We ran r2SCAN on SnIn5 (C2/m) and found that its plasma energy is 8.65 eV, its Fermi-surface rms average of vF is 12.9 ×10⁵ m/s, its ρλ is 8.91 ×10⁻¹⁶ Ω m², its lowest plasma frequency ωp is 8.14 eV, its plasma frequency along the direction where it is highest is 9.23 eV and its ρλ product along the best axis is 7.85 ×10⁻¹⁶ Ω m².
When Cu2Pd6Fe (C2/m) is calculated with r2SCAN, the plasma energy is 4.22 eV, the Fermi-surface rms average of vF is 4.61 ×10⁵ m/s, the ρλ is 16.2 ×10⁻¹⁶ Ω m², the lowest plasma frequency ωp is 3.94 eV, the plasma frequency along the direction where it is highest is 4.69 eV and the ρλ product along the best axis is 14.8 ×10⁻¹⁶ Ω m².
When Al4AgCu3Ca2 (P-4m2) is calculated with r2SCAN, the plasma energy is 5.91 eV, the Fermi-surface rms average of vF is 7.28 ×10⁵ m/s, the ρλ is 10.7 ×10⁻¹⁶ Ω m², the lowest plasma frequency ωp is 4.42 eV, the plasma frequency along the direction where it is highest is 6.53 eV and the ρλ product along the best axis is 8.78 ×10⁻¹⁶ Ω m².
We ran r2SCAN on RhHfCa (P4/nmm) and found that its plasma energy is 3.00 eV, its Fermi-surface rms average of vF is 2.96 ×10⁵ m/s, its ρλ is 17.6 ×10⁻¹⁶ Ω m², its lowest plasma frequency ωp is 2.06 eV, its plasma frequency along the direction where it is highest is 3.38 eV and its ρλ product along the best axis is 14.1 ×10⁻¹⁶ Ω m².
When Ni3Ge (P6_3/mmc) is calculated with r2SCAN, the plasma energy is 4.19 eV, the Fermi-surface rms average of vF is 3.88 ×10⁵ m/s, the ρλ is 11.7 ×10⁻¹⁶ Ω m², the lowest plasma frequency ωp is 3.24 eV, the plasma frequency along the direction where it is highest is 5.64 eV and the ρλ product along the best axis is 6.20 ×10⁻¹⁶ Ω m².
When Y2Ir3Si (R-3m) is calculated with r2SCAN, the plasma energy is 4.41 eV, the Fermi-surface rms average of vF is 4.73 ×10⁵ m/s, the ρλ is 12.6 ×10⁻¹⁶ Ω m², the lowest plasma frequency ωp is 3.80 eV, the plasma frequency along the direction where it is highest is 5.43 eV and the ρλ product along the best axis is 8.44 ×10⁻¹⁶ Ω m².
We ran r2SCAN on Cu3Ag (Cmmm) and found that its plasma energy is 8.56 eV, its Fermi-surface rms average of vF is 11.4 ×10⁵ m/s, its ρλ is 7.85 ×10⁻¹⁶ Ω m², its lowest plasma frequency ωp is 8.41 eV, its plasma frequency along the direction where it is highest is 8.71 eV and its ρλ product along the best axis is 7.65 ×10⁻¹⁶ Ω m².
We ran r²SCAN+rVV10 on AuY8Sb3Te4 (R-3m) and found that its plasma energy is 2.25 eV, its Fermi-surface rms average of vF is 3.68 ×10⁵ m/s, its ρλ is 41.8 ×10⁻¹⁶ Ω m², its lowest plasma frequency ωp is 2.23 eV, its plasma frequency along the direction where it is highest is 2.30 eV and its ρλ product along the best axis is 41.6 ×10⁻¹⁶ Ω m².